Computed values

Compound; Symmetry; Method; ΔHf [eV/atom]
Y2AgGa; No. 123; MACE-MPA-0 (machine-learned potential); -0.49